Simulation summary

We ran r²SCAN on tin iridium oxide (SnIrO4) in Cmmm and found that its maximum on-site magnetic moment is 0.42 μB, its saturation magnetic polarisation Js is 0.00 T, its spin polarization ratio at the Fermi energy (absolute value) is 0.00 % and its energy of the lowest non-ferromagnetic order relative to the ferromagnetic state is -6 meV per magnetic atom.

When barium magnesium phosphide (BaMg2P2) in P-3m1 is calculated with a model fitted to full electron-phonon transport (PBEsol, on bands fitted to HSE06's), the n-type PF_max (averaged over directions, model fitted to full electron-phonon matrix elements) is 13 μW/(cm K²).